RPBE gives GB diffusion of O in the Σ5 (310)[001] symmetric tilt GB of fcc Cu (remark: the same calculation in r2SCAN missed its lab check) an activation energy for diffusion along [001] (including any defect formation energy) of 0.27 eV, an activation energy for diffusion along [1-30] (including any defect formation energy) of 0.60 eV, an activation energy in the easiest direction minus the bulk value of -0.20 eV and a segregation-corrected activation energy difference, Qgb + E_seg − Q_bulk (easiest direction) of -1.08 eV.